| Formula | Symmetry | Case | Functional | Result |
|---|---|---|---|---|
| cubic SrTiO3 | - | Mn interstitial (Mn(i)) | DFT (r2SCAN) | Q_Bader(Mn), q = +4 1.77 e; Q_Bader(Mn), q = +3 1.61 e; Q_Bader(Mn), q = +2 1.23 e |
| In3AlAs4 | P-43m | Mn substitutional on Al (MnAl), an ordered alloy | r2SCAN+rVV10 | Q_Bader(Mn), q = 0 0.95 e; Q_Bader(Mn), q = -1 0.95 e |
| MnCl2(10-14) slab | - | top Mn atom (originally bonded to 5 Cl) carrying 1 NMe2 (the surface has 1 Cl fewer), 1.58 nm² cell | r2SCAN+rVV10 | QTAIM charge of the Mn atom 1.40 e; Q_Bader(ligands, total) -0.59 e; distance the Mn atom is displaced outwards 0.14 angstrom; shortest bond distance from the Mn atom to the surface 2.46 angstrom; number of remaining Mn–surface bonds 4 |